crystal, symmetry, system, method, remark, result, measured
RbO, P-62m, -, r2SCAN+rVV10, -, theoretical minimum direct band gap 2.472 eV, -
Cs2FeO2, Ibam, -, PBE+U, -, magnetic moment 0.00 μB/atom, -
rock-salt titanium mononitride, Fm-3m, -4.5% biaxial strain in the (001) plane, r²SCAN, -, theoretical band gap E_g 0.00 eV, "unstrained TiN (rock-salt (B1), Fm-3m): band gap 0 eV (a metal, no gap)"
Zr3TiO6Se2, Pm, -, r²SCAN, doubtful, hole effective mass (harmonic mean over directions) 0.612 mₑ, -
In2TeSe, P3m1, -, r2SCAN+D3(BJ), -, cell length a 4.176 angstrom; unit-cell edge length c 17.29 angstrom; mass per unit volume 5.546 g cm⁻³; mean nearest-neighbour distance 2.741 angstrom, -
Na2CaOF2, P4/mmm, -1% biaxial strain in the (001) plane, SCAN, -, theoretical minimum direct band gap 2.484 eV, -
PbSi3C, C2/m, -, LDA, -, "near-Fermi-level density of states (DOS, window half-width ≈ 0.2 eV) 0.223 states/eV per atom", -
MgCd2HgTe4, Cm, -, GGA-PBEsol, -, volume per atom 33.9 Å^3/atom, -